First-principles data

HSE06 hybrid DFT predicts that alpha-dysprosium(III) sulfide (remark: 4f levels left out) has a theoretical band gap of 1.3 eV. Experiment gives Dy2S3 (Pnma) a band gap of 1.77 eV (orthorhombic).